First-principles data

Si [Fd-3m], interstitial Ar at the 30° Shockley partial, Burgers vector 1/6⟨112⟩, line along ⟨110⟩, glide plane (111), core structure: glide set, with its core atoms paired along the line, one defect per 15.4 Å of line
functional: r²SCAN
nearest-neighbor distance of Ar in bulk, q = 0: 2.55 Å
Lowdin charge of Ar, bulk defect in charge state 0: 0.30 e
relaxation volume Ω_rel in the bulk for charge state 0: 25.0 Å³